DFT results

a free-standing (010) film of 5 cation layers cut from antipolar orthorhombic (Pbca) HfO2, indexed on a 10.0 × 5.2 × 5.0 Å cell, bare
functional: one-shot HSE06 on r2SCAN+rVV10 orbitals and geometries
remark: not checked against measurements; the k-mesh can miss a band edge
electron affinity (from the bulk band edge, mean of both faces): 3.87 eV

Pca2_1 ZrO₂ (100) slab in vacuum (6 cation layers), bulk P along [001], HCl surface density of 1 per 26 Å² on each of the two faces
functional: HSE06 on r2SCAN+rVV10 geometries
remark: not checked against measurements; sensitive to the arrangement of H; the k-mesh can miss a band edge
electron affinity (from the bulk band edge, mean of both faces): 3.69 eV

a free-standing (101) film of 6 cation layers cut from polar orthorhombic (Pca21) Hf0.5Zr0.5O2, polar axis c, Hf and Zr in alternate planes, with 1 × (F⁻ added on the positive face and O replaced by F on the negative face) per 37 Å² cell
functional: one-shot HSE06 on r2SCAN+rVV10 orbitals and geometries
remark: not checked against measurements; the k-mesh can miss a band edge
electron affinity (from the bulk band edge, polarization's positive face): 2.31 eV
electron affinity (from the bulk band edge, polarization's negative face): 2.63 eV